Crystal & Space group & Theory & Result \\
\hline
K4Br3Cl & Cmmm & r2SCAN+rVV10 & E_hull 4 meV/atom; atomisation energy per atom 3.23 eV atom⁻¹; volumetric mass density 2.65 g/cm3 \\
CuPd3La3 & C2/m & r2SCAN meta-GGA & density of electronic states at εF 0.75 per eV per atom \\